DFT-PBEsol predicts that La$_{3}$MnGa$_{3}$Ge$_{2}$ (10-10) (P-62m, no. 189) (t$_{film}$ = 6.2 Å) (remark: not the ground state) has a WF of 2.98 eV.

optB88-vdW predicts that Hf$_{2}$PdGe$_{2}$ (1 0 0) (P4/mbm, no. 127) (t$_{film}$ = 13.1 Å) has a WF of 3.77 eV.

HISS gives a slab cut parallel to the (100) plane of HfPtPd$_{2}$ (~10 Å slab cut parallel to {110} of the tetragonal parent structure, with Ag occupying the outermost Pd sites) (remark: doubtful: this k-mesh is coarse for a metal) a WF of 4.30 eV.

DFT-r2SCAN gives WPd$_{4}$ (0 0 1) (I4/m, no. 87) (t$_{film}$ = 9.6 Å) a WF of 4.88 eV.

EV93 gives Zr$_{3}$Ti$_{2}$Zn (1 1 0) (P4/mmm, no. 123) (t$_{film}$ = 8.6 Å) a WF of 3.48 eV.

DFT (LDA) predicts that NiAl$_{12}$ (0 0 1) (Im-3, no. 204) (t$_{film}$ = 11.2 Å) has a WF of 4.23 eV.

DFT-r2SCAN gives MnFeGe (0 1 0) (Pmmn, no. 59) (t$_{film}$ = 3.8 Å) a WF of 4.60 eV.

DFT-HSE06 gives the (0001) surface of Pd8AuSn6 (R-3) (10.9 Å film) a WF of 4.52 eV.

DFT-HSE06 gives TaSn$_{2}$ (0 1 0) (Fddd, no. 70) (t$_{film}$ = 4.9 Å) a WF of 4.20 eV.

DFT-r2SCAN predicts that the (11-20) surface of LaYO2 (R-3m) (13.4 Å film) has a WF of 2.31 eV.

DFT-r2SCAN gives a (001) film of NiAu (about 14 Å thick, with Ag for the outermost Au) (remark: doubtful) a WF of 4.23 eV.

DFT-PBEsol predicts that Hf$_{3}$Zr$_{2}$C$_{2}$N$_{3}$ (1 1 0) (I4mm, no. 107) (t$_{film}$ = 9.1 Å) has a WF of 2.74 eV.

DFT-PBEsol gives YNiAl$_{3}$ (0 1 0) (Pnma, no. 62) (t$_{film}$ = 6.0 Å) a WF of 4.07 eV.

DFT-HSE06 predicts that a slab cut parallel to the (100) plane of Fe$_{4}$Pt$_{2}$Pd$_{2}$Ni (≈11-Å-thick layer with the outermost Pd substituted by Co, indices in the ordered crystal's lattice basis) has a WF of 4.31 eV.

DFT-PBEsol predicts that the (100) surface of NbRh2Zn (I4/mmm) (6.1 Å film) has a WF of 4.58 eV.

DFT-r2SCAN predicts that the (001) surface of CaIn3Bi2 (C2/c) (13.2 Å film) has a WF of 3.99 eV.